Calculated properties

| crystal | symmetry | case | functional | result |
|---|---|---|---|---|
| ordered Si₀.₅Sn₀.₅ | P6̄m2 | (0001) biaxial strain, ε = -2% | r2SCAN meta-GGA | energy relative to the unstrained structure 11.13 meV per atom; average in-plane stress (tensile positive) -3.401 GPa |
| AlInO2 | I4mm | +1% uniaxial strain along [110] | DFT (PBEsol) | energy relative to the unstrained structure 1.289 meV per atom; axial stress under uniaxial loading (tensile positive) 2.646 GPa |
| Ag2CdPbS2Se2 | Fmm2 | +1.2% shear strain between [100] and [010] | MACE-MPA-0 (machine-learned potential) | energy relative to the unstrained structure 0.046 meV per atom; shearing stress 0.044 GPa |
| Cu2ZnSnS4 | I-4 | +3% uniaxial strain along [001] | DFT (PBEsol) | energy relative to the unstrained structure 2.937 meV per atom; axial stress under uniaxial loading (tensile positive) 1.671 GPa |